Calculated properties

With HSE06+D3(BJ), we obtain for an O dangling bond on an O with a single Si neighbor near the interface of amorphous SiO2 on single-layer MoS2 (1.5 Å into the amorphous SiO2 from interface 1) (remark: one site in one model; shallow levels aren't counted; a metastable neutral radical may be missing) a stable charge state across the band gap of monolayer MoS2 of -1 e.

Calculations on an O vacancy in the near-interface region of amorphous HfO2 on a single MoS2 layer (4.2 Å into the amorphous HfO2 from interface 1, at a site bonded to 3 Hf) with HISS (remark: one site in one model; shallow levels aren't counted; a lower structure may be missing) yield a stable charge state across the band gap of monolayer MoS2 of 2 e.